Computed values

- amorphous InGaZnO4, O atom (bonded to 1 In and 3 Ga; 3.83 Å from the defect) at interstitial H (charge -1; as H on metal; nearest metals Zn at 1.6 Å, Ga at 1.7 Å, Zn at 3.0 Å, Zn at 3.2 Å and Ga at 3.3 Å): LAK on r2SCAN geometries (remark: such values missed their lab check; a learned potential made the glass; usually not the lowest form at this charge) ¹⁷O NMR quadrupolar coupling parameter C_Q 1.81 MHz